α-cristobalite SiO2(101) with 4.9 single silanols per nm², reaction In-O-H* + InMe3 → In-O-InMe2* + CH4 (next cycle's ligand exchange; following O-H* + InMe3 → O-InMe2* + CH4 and then O-InMe2* + H2O → O-InMe(OH)* + CH4 and then O-InMe(OH)* + H2O → O-In(OH)2* + CH4; the grafted In is bonded to one O and one OH of the surface), 1.63 nm² cell / HSE06-D3(BJ)//r2SCAN+rVV10 (remark: not checked against measurements; other bonds change too; the reference surface relaxed to a lower form; the starting fragment isn't quite the equation's) / reaction energy (from the separated reactants to the separated products) -1.81 eV / reaction energy (from the separated reactants to the adsorbed products, before desorption) -2.02 eV / desorption energy of the gaseous product 0.21 eV
reaction Al(N(CH3)2)(Me-amd)* → Al(N(CH3)2)* + Me-amd* on Al-terminated Ni2Al3(10-11), Me-amd: N,N'-dimethylacetamidinate / rev-vdW-DF2 (remark: this method puts whole depositions too far uphill) / reaction energy (each species adsorbed separately) -0.21 eV
N₂H₄(ad) → 2 NH₂(ad) on Ru(0001) (CH₂CHCH₂ precoverage: 2.9 nm⁻²), cell cross-section 1.02 nm^2 / rev-vdW-DF2 (remark: not checked against measurements) / reaction energy (each species adsorbed separately) -1.97 eV
TaSi₂(10-12) surface reaction CH₂* → CH* + H* (Si-terminated slab, 15.7 at./nm² of preadsorbed Si), cell cross-section 1.53 nm^2 / rev-vdW-DF2 (remark: not checked against measurements; the surface itself rearranges; the layer rearranges into a higher form than its reference, and a lower one may exist; an adsorbed state may be short-lived; the layer has a lower arrangement that the search missed; the layer is metastable) / reaction energy (each species adsorbed separately) 0.27 eV
the reaction CH3CH2OH* → CH2CH2OH* + H* on Rh(111) precovered with 1.9 (EtCp) per nm², 1.57 nm² cell / optB88-vdW//rev-vdW-DF2 (remark: not checked against measurements) / reaction energy (each species adsorbed separately) 0.07 eV
reaction Ru(acac)2* + H* → Ru(acac)* + Hacac* on Al/Ru-terminated RuAl(110), Hacac: acetylacetone (enol), acac: acetylacetonate / rev-vdW-DF2 (remark: this method puts whole depositions too far uphill) / reaction energy (each species adsorbed separately) 0.48 eV
ZnSnO₃ in non-crystalline form, reaction Zn-O + NH3 → Zn-NH2 + H-O of one molecule with one Zn-O bond, one site picked for a low TS, d(Zn–O) = 2.01 Å, CN(attacked Zn) = 4 O, CN(leaving O) = 2 Sn + 1 Zn, angles to the bond at O = 98°, 132° / rev-vdW-DF2 on r2SCAN+rVV10 geometries (remark: the same calculation in r2SCAN+rVV10 missed its lab check on reaction energies; a learned potential made the glass; other bonds change too; the search is unsure in glasses with a metal; the energy may include a settling of the glass) / reaction energy (from the free gas and the empty glass, negative if favourable) 0.93 eV
bare In₀.₅Ga₀.₅As(110) surface, etch step (*As)(*Cl)GaCl2 → the surface without it + GaCl3(g) (GaCl3 leaving; once the site has reacted with 3 Cl2), 1.46 nm^2 surface supercell / RPBE//r2SCAN+rVV10 (remark: not checked against measurements; the alloy is an ordered stand-in) / reaction energy (to the separated products) -0.02 eV
GeSe in non-crystalline form, reaction Ge-Se + HF → Ge-F + H-Se of one molecule with one Ge-Se bond, attack on Ge bonded to 2 Se and 2 Ge at one representative 2.37 Å bond, leaving Se bonded to 2 Ge, 107° bond angle at that Se / PBE0-D3(BJ) on r2SCAN+rVV10 geometries (remark: the same calculation in r2SCAN+rVV10 missed its lab check on reaction energies; a learned potential made the glass) / reaction energy (from the free gas and the empty glass, negative if favourable) 0.63 eV
hydroxylated α-Al₂O₃(0001) slab carrying 15.3 bridging OH groups per square nanometre, reaction O-H* + Al2Cl6 → O-Al2Cl5* + HCl (first ligand exchange), slab area 1.37 nm² per cell / rev-vdW-DF2//r2SCAN+rVV10 (remark: not checked against measurements) / reaction energy (from the separated reactants to the separated products, at the best site found) -2.51 eV
the reaction OH* → H* + O* on Hf/N-terminated HfN(100) / rev-vdW-DF2 (remark: not checked against measurements) / reaction energy (each species adsorbed separately) 0.21 eV
the reaction CCHCHCCCHCHC* → CHCHCCCHCHC* + C* on Ir(100) / r2SCAN+rVV10//rev-vdW-DF2 (remark: not checked against measurements) / reaction energy (each species adsorbed separately) -0.53 eV
otherwise clean GaAs(110), reaction Cl* + H* → HCl(g) (recombinative desorption) at two top atoms that face each other across a trough (Ga-Cl and As-H), 1.35 nm² cell / ωB97M-V//r2SCAN+rVV10 (remark: not checked against measurements) / reaction energy (to the separated products) 1.07 eV
Y₂O₃ in non-crystalline form, reaction Y-O + HBr → Y-Br + H-O of one molecule with one Y-O bond, one typical site: 2.21 Å bond, attacked Y with 6 O neighbors, leaving O with 4 Y neighbors, angles to the bond 100°, 104° and 123° / PBE0-D3(BJ) on r2SCAN+rVV10 geometries (remark: the same calculation in r2SCAN+rVV10 missed its lab check on reaction energies; a learned potential made the glass; other bonds change too; the search is unsure in glasses with a metal; the molecule falls apart with no barrier; the attacked bond doesn't fully break) / reaction energy (from the free gas and the empty glass, negative if favourable) -0.78 eV
TiSi₂O₆ in non-crystalline form, reaction Si-O + H2O → Si-OH + H-O of one molecule with one Si-O bond, mean of representative bonds, n = 3 / r2SCAN on r2SCAN+rVV10 geometries (remark: the same calculation in r2SCAN+rVV10 missed its lab check on reaction energies; a learned potential made the glass; the search is unsure in glasses with a metal; at some sites the attacked bond doesn't fully break) / reaction energy (from the free gas and the empty glass, negative if favourable) 0.28 eV
elementary step SiH₂Cl₂* → SiH₂Cl* + Cl* on NiSi₂(111) (Si termination) with PF₃ pre-adsorbed at 1.7 per nm², cell cross-section 1.15 nm^2 / optB88-vdW//rev-vdW-DF2 (remark: not checked against measurements; an adsorbed state may be short-lived) / reaction energy (each species adsorbed separately) -1.02 eV